Calculated properties

Compound & Space group & Theory & Result \\
\hline
CaScTiPt2 & I-4m2 & HSE06 & bulk modulus 107 GPa \\
γ-Nb4N3 & I4/mmm & r2SCAN+SOC & formation energy -1.14 eV per atom \\
Ra$_2$LaBiO$_6$ & C2/m, monoclinic & LDA & volume 17.0 Å³ per atom \\
BaPdP & P6$_3$/mmc, hexagonal & PET-OMAD-S (machine-learned potential) & formation energy -0.95 eV per atom \\